First-principles data

We ran RPBE//r2SCAN+rVV10 on the RuAl(110) surface carrying 8.0 adsorbed iodine atoms per nm², with no adsorbates beforehand (1.00 nm² cell) (remark: r2SCAN+rVV10 missed its lab check on level shifts; r2SCAN+rVV10's magnetism here may be an artefact) and found that its work function is 3.90 eV and its work function change upon surface modification is -0.68 eV.